At the LAK on r2SCAN geometries level, a Zn atom (bonded to 4 O; to 5 O without the defect; 2.42 Å from the defect) at an O vacancy (charge 0; the missing O was bonded to 2 In, 1 Ga and 1 Zn; nearest metals In at 2.0 Å, In at 2.1 Å, Ga at 2.4 Å, Zn at 2.4 Å and In at 3.2 Å) in am-InGaZnO4 (remark: such values missed their lab check; a learned potential made the glass) shows a C_Q (e²qQ/h) of ⁶⁷Zn of -20.6 MHz.
According to harmonic transition-state theory on RPBE//rev-vdW-DF2, the elementary step AlH(CH3)2F* → Al(CH3)2F* + H* on the Al termination of RuAl(100) at 13.0 nm⁻² F precoverage (A = 1.07 nm²) (remark: the surface itself rearranges; the layer rearranges into a higher form than its reference, and a lower one may exist; no saddle, and the path may rise further) has a log10(k_1/s⁻¹), forward step, T = 200 °C of 1.4, a log10(k_1/s⁻¹), forward step, T = 300 °C of 3.2 and a log10(k_1/s⁻¹), forward step, T = 400 °C of 4.4.